Compound; Case; Method; Remark; Binding energy (positive if bound) relative to interstitial F 7.3 Å into the 4H-SiC (Fermi level at mid-gap of 4H-SiC) [eV]; Binding energy (positive if bound) relative to interstitial F 7.3 Å into the 4H-SiC (Fermi level at the CBM of 4H-SiC) [eV]
Si-site C complexed with F in the vicinity of the interface between SiO2 and basal-plane 4H-SiC; depth 3.2 Å in the 4H-SiC, SiO2 on Si-face (0001), interface 1; r2SCAN; "one site in one model; its depth differs with its charge; not checked against measurements"; 1.02; 0.01